2H-elemental silver, +2% uniaxial strain parallel to [11̄00]; revPBE (remark: doubtful); E_strain: 2.213 meV atom⁻¹
delafossite silver indium oxide in R3̄m, under biaxial strain of +0.5% in the (0001) plane; DFT-PBE (remark: doubtful: the gap is so narrow that the bands may be inverted); hole effective mass (harmonic mean over directions): 1.280 m_e
CsBr₂F in P4/mmm, under biaxial strain of +3% in the (001) plane; DFT-PBEsol; calculated bandgap: 1.78 eV
calcium selenide in P6₃/mmc; HSE06@PBE; calculated bandgap: 3.41 eV [experimental value: CaSe (NaCl type, Fm-3m): band gap = 3.85 eV (single crystal, 2 K, indirect, X conduction band to Γ valence band)]